First-principles data

We ran r²SCAN+rVV10 on NaCaTmS3 (space group Imm2) (remark: 4f moments left out) and found that its magnetization M is 0.00 μB/atom. We ran r²SCAN on ScAl3N4 (space group Amm2) and found that its magnetization M is 0.00 μB/atom. When KNaLaAg(BO3)2 (space group P2_1/c) is calculated with r²SCAN, the magnetization M is 0.00 μB/atom. We ran r²SCAN+rVV10 on BaMgI4 (space group Pnma) and found that its magnetization M is 0.00 μB/atom. When HfZr2TiHg4 (space group P4/mmm) is calculated with PBEsol, the magnetization M is 0.00 μB/atom. When FeBe3B2 (space group Imm2) is calculated with r²SCAN, the magnetization M is 0.00 μB/atom. When HfNb3O6 (space group R-3) is calculated with r²SCAN, the magnetization M is 0.00 μB/atom. When SrPdO3 (space group Pnma) is calculated with r²SCAN+rVV10, the magnetization M is 0.00 μB/atom. We ran r²SCAN+rVV10 on InZr2Te4 (space group P2/m) and found that its magnetization M is 0.00 μB/atom. When IrBe2 (space group Fddd) is calculated with r²SCAN+rVV10, the magnetization M is 0.00 μB/atom. We ran r²SCAN on LaSiO (space group Cmcm) and found that its magnetization M is 0.00 μB/atom. When Co3Cu (space group Pm-3m) is calculated with r²SCAN, the magnetization M is 1.43 μB/atom. We ran r²SCAN+rVV10 on LuInN2 (space group R-3m) and found that its magnetization M is 0.00 μB/atom. When AlSnNbO6 (space group P42nm) is calculated with SCAN, the magnetization M is 0.00 μB/atom. When GaHfTe (space group P4/nmm) is calculated with r²SCAN+D4, the magnetization M is 0.00 μB/atom. When MoBO3 (space group C2/c) is calculated with r²SCAN+U, the magnetization M is 0.00 μB/atom. When Rb2AgI (space group P4/mmm) is calculated with r²SCAN+rVV10, the magnetization M is 0.00 μB/atom. When KNa3C18F2 (space group P6/mmm) is calculated with r²SCAN, the magnetization M is 0.00 μB/atom. We ran r²SCAN on Pb3Ga4Al6GeO20 (space group C2/m) and found that its magnetization M is 0.00 μB/atom. We ran r²SCAN+U on CaCrP2O7 (space group Cc) (remark: the magnetic order is undecided) and found that its magnetization M is 0.36 μB/atom. We ran r²SCAN+rVV10 on Rb2Tl2HgMn5Te8 (space group P2_12_12) (remark: the magnetic order is undecided) and found that its magnetization M is 0.28 μB/atom. We ran r²SCAN+rVV10 on MoO3 (space group Cm) and found that its magnetization M is 0.00 μB/atom. When Sr2Rh5B4 (space group Fmmm) is calculated with r²SCAN, the magnetization M is 0.00 μB/atom. When Co2Cu (space group Immm) is calculated with r²SCAN, the magnetization M is 1.23 μB/atom.